DFT results

Pt3AgIn2 (P4/mmm) / DFT (PBEsol) / formation energy: -0.3 eV/atom
orthorhombic PSF3 (Pmn2_1, #31) / SevenNet-0+D3(BJ) (machine-learned potential) (remark: doubtful: it relaxed to a cell whose proportions differ from the given one's by over 8%) / bulk modulus: 8 GPa
cubic TeF6 (Im-3m, #229), 6 GPa / HSE06+D3 / computed band gap: 7.4 eV
trigonal HfCo2P2 (P-3m1, #164) / PET-OMat-S (machine-learned potential) / bulk modulus: 177 GPa